Calculations on a free-standing 2D crystal of ordered PtS₀.₅Se₁.₅ (Pm, monoclinic) (2L) with LDA (remark: doubtful) yield an ionization potential of 5.64 eV. With HSE06@PBE, we obtain for a free-standing 2D crystal of Sb₂S₃ (Pnma, orthorhombic) (2L) an ionization potential of 5.71 eV.